First-principles data

Compound  System  Theory  Remark  Huang–Rhys factor in charge state -2, starting from the geometry of charge state -1
α-quartz SiO2  substitutional Nb on the Si site (NbSi), M_tot = 2 μ_B at q = -1, M_tot = 1 μ_B at q = -2  r2SCAN  a lower electronic state was found; one vibration describes it poorly; from an extrapolated curve; such values missed their lab check  65